α-cristobalite SiO2(101) slab bearing 4.9 single silanols (≡Si-OH) per square nanometer of surface, band of the antisymmetric B-Cl stretch of Cl bonded to B (mixed with the skeletal bend at B bonded to two Cl and O; one mode per cell) at the reacting site after the step O-H* + BCl3 → O-BCl2* + HCl, supercell cross-section 1.6 nm²
functional: DFT-PBEsol
remark: not checked against measurements; the product may have lower forms; rough, from few k-points
IR intensity per cell summed over both in-plane directions: 490 km/mol

OH-terminated amorphous InGaZnO4 (6.9 OH nm⁻²), band of the torsion of CH3 bonded to C (mixed with the skeletal bend at N bonded to two C and Si; one mode per cell) at the reacting site before the step O-SiH2(NEt2)* + H2O → O-SiH2(OH)* + HNEt2 (earlier: SiH2(NEt2)2 binds at O-H and loses NEt2 as HNEt2), supercell cross-section 1.2 nm²
functional: DFT-PBEsol
remark: not checked against measurements; one small patch, and a learned potential made the glass; rough, from few k-points
IR intensity per cell summed over both in-plane directions: 7.9 km/mol

otherwise H-covered Si(110), band of the umbrella of GeH3 bonded to Ge (one mode per cell) at the reacting site after the step Ge2H6(g) → Ge2H5* + H* (at two bonded surface atoms (bare Si and bare Si)), 1.3 nm² cell
functional: DFT-PBEsol
remark: not checked against measurements; the product may have lower forms; rough, from few k-points
IR intensity per cell summed over both in-plane directions: 210 km/mol

β-Si3N4(0001) with 6.0 NH2 and 6.0 NH per nm², band of the Si-N stretch of NH2 bonded to Si (mixed with the motion of the slab's own bonds; rock of NH2 bonded to Si; 7 modes per cell) at the reacting site after the step N-MoF5* + NH3 → N-MoF4(NH2)* + HF (earlier: MoF6 binds at N-H and loses F as HF; one surface proton had also moved), 1.5 nm² cell
functional: r2SCAN+rVV10
remark: not checked against measurements; the product may have lower forms
infrared intensity per cell for polarization perpendicular to the surface: 69 km/mol